- 4H-SiC, point defect C_i, 4H, charge state +1, S = 1/2, approximately C1 symmetry: PBEsol on HSE06 geometries total spin-up minus spin-down population of the C atoms 0.80 electrons, total spin-up minus spin-down population of the Si atoms 0.20 electrons